Calculated properties

SiC (Pnma) / HSE06 hybrid DFT / theoretical band gap: 3.23 eV; vs experimental value: SiC (4H, P63mc): band gap 3.27 eV (298 K)
magnesium vanadium oxide (Mg11V10O21) (P-3m1) / HSE06 hybrid DFT / theoretical band gap: 2.91 eV
BaTiSiO5 (C2/c) / HSE06 hybrid DFT / theoretical band gap: 4.18 eV
Sc2V5O8 (Immm) / HSE06 hybrid DFT / theoretical band gap: 2.64 eV